Compound	System	Method	Remark	Quadrupole coupling C_Q of ¹⁷O [MHz]
a-InGaZnO4 (cooling rate 270 K/ps)	O atom (bonded to 1 In, 1 Ga and 1 Zn; 3.28 Å from the defect) at an O vacancy holding one H (charge +1; as H on metal; the missing O was bonded to 1 In, 1 Ga and 2 Zn; nearest metals Zn at 1.6 Å, In at 2.2 Å, Zn at 2.6 Å, Ga at 3.1 Å and In at 3.4 Å)	HSE06 on r2SCAN geometries	such values missed their lab check; a learned potential made the glass; includes a lasting rearrangement of the glass	6.13